First-principles data

Formula, System, Theory, Remark, Copper-63 isotropic hyperfine parameter [MHz]
sapphire (Al2O3), "pair made of Ca incorporated on the Al sublattice and a Cu interstitial (Ca_Al–Cu_i), charge -1, spin 1/2, about C3 symmetry, nucleus: Cu with 6 O at 2.10 to 2.24 Å and 1 Al at 2.14 Å, part of the defect, 2.14 Å from the atom with the most spin", PBEsol on HSE06 geometries, "transition-metal guests' couplings missed their lab check; this charge is never the stable one; much of the isotropic part may be the PAW potential's error; the orbital term is left out, and may be large", 1871